| crystal | space group | method | remark | conduction-band effective mass [m_e] |
|---|---|---|---|---|
| Cu$_2$GaSe$_4$Y | I$\bar{4}$2m | PBEsol | doubtful | 0.28 |
| BiSc$_3$Se$_4$Te$_2$ | Cm | HSE06 | - | 0.64 |
| AgCsMgTe$_2$ | I$\bar{4}$m2 | TASK | - | 0.27 |
| Al$_2$Ga$_2$InSb$_5$ | I$\bar{4}$m2 | r2SCAN | - | 0.06 |